DFT results

formula, symmetry, system, theory, remark, result
NiCu2Al, P2/m, -, optB88-vdW, -, V/N 12.1 Å³/atom
Ga4Al2N3As3, P3m1, -, PET-MAD-S 1.6 (machine-learned potential), -, min. optical phonon freq. at Γ (imag. as negative) 46.06 cm⁻¹
Si2GeC, Cm, uniaxial strain ε = +1% along [010], MACE-MPA-0 (machine-learned potential), doubtful: it relaxed to a cell whose proportions differ from the given one's by over 8%, elastic strain energy 0.454 meV atom⁻¹; uniaxial stress σ (positive in tension) 0.955 GPa
HfTi7N8, P2/m, -0.5% (100) biaxial strain, GFN1-xTB (tight binding), -, V/N 9.2 Å³/atom
Li2NbOsO6, R3, -, LDA, -, formation energy from the elements -2.26 eV/atom
TaWCO, P3m1, -, PBEsol, -, calculated band gap Eg 0.00 eV
Al2AsBi, P3m1, -, PBE, -, min. optical phonon freq. at Γ (imag. as negative) 44.63 cm⁻¹
Pb3SnTi2O9, Pmm2, -, HSE06, -, calculated lowest direct bandgap 3.237 eV
As2Se3, C2/m, cell parameters taken from As2Te3, r²SCAN+D3(BJ), -, mean nearest-neighbour distance 2.480 Å; average distance from the Se site to its first coordination shell 2.826 Å
RhCo, Pm, -, PET-OMat-S (machine-learned potential), -, formation energy from the elements 0.07 eV/atom
In4PAs3, P-43m, +1.6% uniaxial strain along [111], PBEsol, -, V/N 27.8 Å³/atom
Al2Sc3N5, Immm, -, PET-OMAD-S (machine-learned potential), -, min. optical phonon freq. at Γ (imag. as negative) 113.4 cm⁻¹
Au2ClBr, Amm2, -, PBEsol, -, crystallographic density Dx 10.15 g cm⁻³; mean nearest-neighbour distance 2.745 Å; lattice parameter a 3.560 Å; cell parameter along the b axis 4.019 Å; unit-cell parameter c 11.64 Å; average distance from the Au site to its first coordination shell 2.824 Å
CdSn5O6, Pm, at 2.5 gigapascals, r²SCAN+D3(BJ), -, V/N 15.7 Å³/atom
V2NP, R-3m, -, rev-vdW-DF2, -, average DOS within approximately ±0.2 eV of the Fermi level 0.689 states/eV per atom; average electron speed at the Fermi level 2.586 10⁵ m/s
NaTaN2, R-3m, "+4.5% biaxial strain in (0001), no Poisson relaxation", PBEsol, without LO-TO splitting, top zone-centre optical mode 609 cm⁻¹